Ga5P2As2Sb (space group Cm) was studied in LDA (remark: doubtful: it includes the strain energy of another functional's geometry), where its ΔH_f equals -0.29 eV atom⁻¹. Within rVV10, KOsCa2O6 (space group Fm-3m) is found to have a ΔH_f of -1.79 eV atom⁻¹. Ti2Pb3C3Sn2 (space group R3m) was studied in r2SCAN (remark: doubtful: it includes the strain energy of another functional's geometry), where its ΔH_f equals 0.94 eV atom⁻¹. Gd2Ru5Ga9 (space group I4/mmm) was studied in PBE+U, where its ΔH_f equals -0.47 eV atom⁻¹. Sr2ZrFeO6 (space group Fm-3m) was studied in LAK, where its ΔH_f equals -2.90 eV atom⁻¹. SrPbGe2O6 (space group P4/mmm) was studied in LAK (remark: doubtful: it includes the strain energy of another functional's geometry), where its ΔH_f equals -2.02 eV atom⁻¹. Within MACE-MPA-0 (machine-learned potential), LaAlO3 (lanthanum aluminate) (space group P21/m) is found to have a ΔH_f of -3.42 eV atom⁻¹. As measured, LaAlO3 (perovskite, R-3c) has a formation enthalpy of -1801.6 kJ/mol (298 K). Within PET-OMat-S (machine-learned potential), Ga2SbP2As (space group Imm2) is found to have a ΔH_f of -0.09 eV atom⁻¹. KLaHf2O6 (space group Amm2) (started as Cm) was studied in PW91 (remark: doubtful: it includes the strain energy of another functional's geometry), where its ΔH_f equals -3.29 eV atom⁻¹. YPt2InSb (space group P4/nmm) was studied in PBE (remark: doubtful: it includes the strain energy of another functional's geometry), where its ΔH_f equals -0.60 eV atom⁻¹. Within PET-OMAD-S (machine-learned potential), Rb2CdHfSe4 (space group P-6m2) is found to have a ΔH_f of -0.77 eV atom⁻¹. TaSi5Ge6 (space group P-4m2) was studied in PBEsol, where its ΔH_f equals 0.27 eV atom⁻¹. ScPb2TaO6 (space group P4/mmm) was studied in PBEsol, where its ΔH_f equals -2.37 eV atom⁻¹. Within rev-vdW-DF2, ordered SnS0.25Se0.75 (space group Pmm2) is found to have a ΔH_f of -0.49 eV atom⁻¹. Within PBE+D3, InGaAlSb3 (space group Cm) is found to have a ΔH_f of -0.14 eV atom⁻¹. Within rev-vdW-DF2, Sn7MgO8 (space group R3m) is found to have a ΔH_f of -1.44 eV atom⁻¹. BaMg2Bi2 (space group P-3m1) was studied in LDA, where its ΔH_f equals -0.67 eV atom⁻¹. cobalt blue (CoAl2O4) was studied in PBEsol (remark: not the ground state), where its ΔH_f equals -2.44 eV atom⁻¹. As measured, it has a formation enthalpy of -1948.9 kJ/mol (298 K). Pb2CuHgO4 (space group P4/mmm) was studied in PBEsol, where its ΔH_f equals -0.74 eV atom⁻¹. Within PBE, Mo6Fe4Ni2C (space group Fd-3m) is found to have a ΔH_f of -0.03 eV atom⁻¹. WSO6 (space group P4mm) was studied in PBE, where its ΔH_f equals -1.25 eV atom⁻¹. Within rSCAN, In3GaNSb3 (space group Amm2) (remark: doubtful: it includes the strain energy of another functional's geometry) is found to have a ΔH_f of -0.01 eV atom⁻¹. Within SevenNet-l3i5 (machine-learned potential), Cu2F3 (space group R-3c) is found to have a ΔH_f of -1.37 eV atom⁻¹. Within PET-OMAD-S (machine-learned potential), PbGe2C (space group P3m1) (remark: doubtful: it includes the strain energy of another functional's geometry) is found to have a ΔH_f of 0.54 eV atom⁻¹.